{"formula": "Sn2BiTaO6", "sg": "No. 25", "xc": "GGA-PBE", "remark": "doubtful", "me* [m_e]": 0.65}
{"formula": "3R-MoS2", "sg": "No. 160", "xc": "optB88-vdW", "remark": "doubtful", "me* [m_e]": 0.71, "expt.": "MoS2 (P63/mmc): electron mass 0.85 m_e (approximate, electron-doped surface layer, density of order 1e13 cm-2, ARPES)"}
{"formula": "GeS2", "sg": "No. 72", "case": "(001)-plane biaxial strain: -2.4%", "xc": "SCAN", "me* [m_e]": 0.58}
{"formula": "MgIr2O4", "sg": "No. 227", "case": "+3% biaxial strain in (001), no Poisson relaxation", "xc": "GGA-PBEsol", "me* [m_e]": 0.35}
{"formula": "CdSn2ZnO4", "sg": "No. 99", "case": "external pressure of 1.5 GPa", "xc": "LDA", "remark": "doubtful", "me* [m_e]": 0.47}
{"formula": "ScTaO4", "sg": "No. 115", "xc": "LAK", "remark": "doubtful", "me* [m_e]": 0.73}
{"formula": "Ga6PAs5", "sg": "No. 156", "case": "(10-10)-plane biaxial strain: -2.4%", "xc": "r²SCAN", "me* [m_e]": 0.17}
{"formula": "PbTiBr6", "case": "nanosheet, +3.2% uniaxial strain along the shortest lattice vector, other dimensions fixed", "xc": "GLLB-SC", "me* [m_e]": 3.48}
{"formula": "CsLi3S2", "sg": "P-3m1", "case": "+2% biaxial strain in the (0001) plane", "xc": "GGA-PBE", "me* [m_e]": 0.44}
{"formula": "W3MoO12", "sg": "No. 75", "case": "(100)-plane biaxial strain: -2.4%", "xc": "AM05", "me* [m_e]": 0.22}
{"formula": "YCuSe2", "sg": "No. 14", "case": "(100)-plane biaxial strain: +3%", "xc": "GGA-PBEsol", "me* [m_e]": 0.19}
{"formula": "HfZrTi2O8", "sg": "No. 6", "xc": "GGA-PBEsol", "me* [m_e]": 1.34}
{"formula": "SnGeSeTe", "sg": "No. 31", "xc": "rev-vdW-DF2", "remark": "doubtful: the gap is so narrow that the bands may be inverted", "me* [m_e]": 0.23}
{"formula": "Hf2PtS2Se4", "sg": "No. 156", "xc": "LDA", "remark": "doubtful: the gap is so narrow that the bands may be inverted", "me* [m_e]": 0.45}
{"formula": "cubic SrTiO3", "sg": "No. 221", "xc": "vdW-DF", "me* [m_e]": 0.61, "expt.": "electron mass 1.3 m_e (density-of-states, degenerate n-type, Schottky barrier tunnelling)"}
{"formula": "Ge2PBr", "case": "nanosheet, -1.2% uniaxial strain along the shortest lattice vector", "xc": "LDA", "me* [m_e]": 0.46}
{"formula": "InGaN2", "sg": "No. 156", "case": "+1% [0001] uniaxial strain, lateral dimensions fixed", "xc": "revPBE", "remark": "doubtful: the gap is so narrow that the bands may be inverted", "me* [m_e]": 0.05}
{"formula": "Na3As-type Na3Sb", "case": "+1.5% biaxial strain in (0001), no Poisson relaxation", "xc": "WC", "me* [m_e]": 0.06}
{"formula": "phenacite-type Ge3N4", "case": "+3% axial strain in the [0001] direction", "xc": "MS2", "me* [m_e]": 0.22}
{"formula": "LiZnNbO4", "sg": "No. 91", "case": "+1.6% axial strain in the [001] direction", "xc": "GGA-PBEsol", "me* [m_e]": 0.88}
{"formula": "TiSi2C3", "sg": "I-4m2", "xc": "LDA (VWN)", "remark": "doubtful", "me* [m_e]": 0.32}
{"formula": "YScGaN3", "sg": "No. 44", "xc": "r²SCAN", "me* [m_e]": 0.39}
{"formula": "Cs2Ba2Cl5Br", "sg": "No. 65", "xc": "GGA-PBEsol", "me* [m_e]": 0.45}
{"formula": "LiNbO3", "sg": "No. 12", "case": "(010)-plane biaxial strain: -1.5%", "xc": "GGA-PBE", "remark": "doubtful", "me* [m_e]": 3.68}
{"formula": "cubic CsPbCl3", "sg": "Pm-3m", "xc": "r2SCAN+D3(BJ)", "me* [m_e]": 0.28}
{"formula": "tetragonal PbTiO3", "sg": "P4mm", "case": "+1.5% uniaxial strain along [001]", "xc": "GGA-PBEsol", "remark": "doubtful", "me* [m_e]": 0.86}
{"formula": "PbHg2Zn2S5", "sg": "Imm2", "case": "on the lattice of CdHg2Zn2S5", "xc": "revTPSS", "me* [m_e]": 0.41}
{"formula": "Y2InGaO6", "sg": "P-3m1", "xc": "GGA-PBEsol", "me* [m_e]": 0.23}
{"formula": "ZnGa2S2Se2", "sg": "No. 5", "xc": "GGA-PBE", "me* [m_e]": 0.18}
{"formula": "Ga4SeS3", "sg": "No. 156", "case": "+3.6% biaxial strain in (0001), no Poisson relaxation", "xc": "PBE+D3(BJ)", "me* [m_e]": 0.15}
{"formula": "Al5InGa2Sb2As6", "sg": "No. 6", "case": "+2% axial strain in the [010] direction", "xc": "GGA-PBEsol", "me* [m_e]": 0.07}
{"formula": "HfZrSnO6", "sg": "P3m1", "xc": "PW91", "me* [m_e]": 0.70}